Simulation summary

compound & system & functional & remark & quadrupole coupling C_Q of ¹⁷O [MHz] \\
\hline
amorphous form of InGaZnO$_4$ & O atom (bonded to 2 Ga and 1 Zn at 1.83 to 2.15 Å), quenched structure 2, no defects & r2SCAN with semicore states & such values missed their lab check; a learned potential made the glass; the sign means little, as η is near 1 & 4.18 \\